Simulation summary

Formula; Case; Functional; Remark; Result
isolated Al adatom on Ti(0001) under 1.5% biaxial compressive strain; -; PBEsol; the program warned about an electronic state; "distance to the nearest Ti atom (at the easiest hop's saddle) 2.45 Å; height above the clean surface's outermost atom (at the easiest hop's saddle) 1.94 Å; magnitude of its Hirshfeld spin moment (at the easiest hop's saddle) 0.01 μB"
Si0.5Ge0.5(100)-(2×1), with one Cl on each dimer atom; one impact of a neutral 25 eV Ar atom, incident along the normal, aimed at a point 0.1 Å from the highest Si atom, on a line that passes 0.64 Å from Cl 1.9 Å above the top and 0.10 Å from Si at the top, slab at 0 K, depths below the host's highest atom, negative above it; r2SCAN molecular dynamics; one trajectory, not a mean; "gain in potential energy (at 1.2 fs) -0.01 eV; gain in potential energy (at 7.1 fs) 0.07 eV; gain in potential energy (at 13 fs) 1.00 eV; gain in potential energy (at 19.3 fs) 6.22 eV; gain in potential energy (at 25.6 fs) 11.57 eV; gain in potential energy (at 29.6 fs) 8.63 eV"
CH3CH2OH* → CH3CHOH* + H* on Ru(0001) with 1.3 hfac ligands per nm² preadsorbed; 1.59 nm² cell, hfac: hexafluoroacetylacetonate; optB88-vdW//rev-vdW-DF2; "the same calculation in rev-vdW-DF2 missed its lab check on clean surfaces' barriers; any barrier to entering the layer is left out"; energy of the transition state relative to the gas-phase reactant -0.45 eV
MoO2Cl2 adsorbed on Mo(321) precovered with 5.4 Al per nm²; 1.11 nm² cell; rev-vdW-DF2; it may split as it lands; "shortest bond from adsorbate Mo to surface Mo 2.60 Å; shortest bond from adsorbate Mo to surface Al 2.77 Å; shortest bond from adsorbate Cl to surface Mo 2.49 Å; shortest bond from adsorbate O to surface Al 1.83 Å; shortest bond from adsorbate O to surface Mo 2.39 Å; longest Mo-Cl bond length within the adsorbate 2.50 Å"
AlP:Be (F-43m, N_Be = 3.8×10²⁰ cm⁻³, 1.56% of Al sites); periodic arrangement of neutral dopant atoms, cell size and shape as in the undoped r2SCAN bulk; r2SCAN; not checked against measurements; "mean linear lattice strain if the cell were freed -0.125 %; linear lattice strain per dopant density -3.28 Å³; computed change in the band gap from the dopants' lattice strain alone -0.007 eV"
interstitial oxygen near the interface between amorphous ZrO2 and the underlying amorphous SiO2; within amorphous ZrO2, 0.8 Å off interface 1, attached to 2 O in charge state q = +2, to 3 Zr in charge state q = -2; HSE06; "one site in one model; the defect moves or rebonds away from this site; not converged with the cell's size; its depth differs with its charge; this method missed its lab check"; "transition level above valence band of amorphous SiO2 (0/-2) 2.41 eV; transition level below conduction band of amorphous SiO2 (0/-2) 5.06 eV"
reaction Co(EtCp)2* → Co(EtCp)* + (EtCp)* on Si-terminated CoSi2(111) precovered with 16.1 Si per nm²; 1.49 nm² of surface per periodic cell; r2SCAN+rVV10//rev-vdW-DF2; "the same calculation in rev-vdW-DF2 missed its lab check on clean surfaces' barriers; DFT didn't follow the whole path; it binds differently on the clean surface; the clean surface's value is doubtful"; energy of the transition state less that on the clean surface, both relative to the gas -0.16 eV
wurtzite Al0.75Sc0.25N with Zn on 4.17% of the cation sites and Si on 4.17% of the cation sites; stress-free, one quasi-random Al32Sc12Si2Zn2N48 cell, uniform polarization reversal through the layered hexagonal structure; r2SCAN; not checked against measurements; "switching barrier 142.9 meV per formula unit; energy of the reversed state relative to the start, with the dopants left in place 6.2 meV per formula unit; spontaneous polarization (half the charge switched along c) 117.8 μC/cm²"
amorphous In-Zn oxide (In:Zn = 1:2); "Zn atom (bonded to 3 O and 1 H; to 4 O without the defect; 1.72 Å from the defect) at an O vacancy holding one H (charge +1; as H on metal; the missing O was bonded to 1 In and 3 Zn; nearest metals Zn at 1.9 Å, Zn at 1.9 Å, In at 2.4 Å, Zn at 2.8 Å and In at 3.0 Å)"; r2SCAN; "such values missed their lab check; a learned potential made the glass; includes a lasting rearrangement of the glass"; "quadrupole coupling C_Q of ⁶⁷Zn 17.1 MHz; field-gradient asymmetry η 0.58"
COOH on the (111) surface of rhodium precovered with 9.9 fluorine atoms per nm²; 1.01 nm² of surface per periodic cell; rev-vdW-DF2; -; "net Bader charge on the adsorbate 0.05 e; work function change on adsorption -0.11 eV; highest harmonic wavenumber of the adsorbate 2491 cm-1"
Re_6 cluster on 1L-MoS2; most stable isomer lying flat on the surface; r2SCAN+rVV10; -; "shortest Re-Re distance within the cluster 2.27 Å; shortest distance to a surface S atom 2.25 Å; net Bader charge on the cluster 1.42 e; net Hirshfeld spin moment on the cluster 2.4 μB; adhesion energy against the free cluster frozen in this shape (positive if bound) 6.19 eV"
Ru interstitial in a-Sc2O3; charge state +1, EF at midgap, averaged over the lowest-energy site of each cell; r2SCAN+rVV10 on r2SCAN geometries; "not checked against measurements; a learned potential made the glass"; "solution energy (against bulk Ru) 2.60 eV; solution energy (against a free Ru atom) -4.07 eV"